DFT results

We ran ωB97M-V//r²SCAN+rVV10 on the reaction Al* + F* + HNMe2(g) → Al(NMe2)* + HF(g) at the added Al atom (originally bonded to 5 F) on AlF3/α-AlF3(01-12) with one AlF3 unit added (surface unit cell of 1.92 nm²) (remark: not checked against measurements) and found that its energy change on ligand uptake is 0.28 eV.
We ran HSE06-D3(BJ)//r²SCAN+rVV10 on the reaction Hf* + Hdmae(g) → Hf(dmae)* + H* (on O) (dmae = 2-dimethylaminoethoxide) at a top Hf atom (originally bonded to 6 O) on clean (-111) facet of m-HfO2 (surface unit cell of 1.31 nm²) (remark: not checked against measurements) and found that its energy change on ligand uptake is -2.68 eV.
When the reaction Al* + CH3OH(g) → Al(OCH3)* + H* (on O) at a top Al atom (originally bonded to 3 O) on bare α-Al2O3(0001) (1.37 nm² cell) is calculated with ωB97M-V//r²SCAN+rVV10 (remark: not checked against measurements), the energy change on ligand uptake is -1.75 eV.